Simulation summary

- antiperovskite La3InO (100) (space group #221): r2SCAN+rVV10 γ_surf 1.07 J/m^2
- Ba3O (space group Cmme), (021) surface: DFT (r2SCAN) γ_surf 0.26 J/m^2
- Zr5N6 (space group C2/m), (131) surface: DFT (LDA) γ_surf 1.47 J/m^2
- ZrGe2O6 (space group C2/c), (100) surface: DFT (r2SCAN) γ_surf 0.68 J/m^2